Computed values

4H-SiC, Si self-interstitial, 4H polytype, charge +1, spin 1/2, about C1 symmetry, nucleus: C with 4 Si at 1.82 to 1.89 Å, 3.71 Å from the atom with the most spin | PBEsol on HSE06 geometries (remark: this charge is never the stable one; probably depends on the cell's size; sensitive to the k-mesh) | isotropic ¹³C hyperfine coupling constant: 40.8 MHz | dipolar part of the ¹³C hyperfine interaction, (A∥ − A_iso)/2: 0.30 MHz | atomic spin population (Voronoi partitioning): 0.012 electrons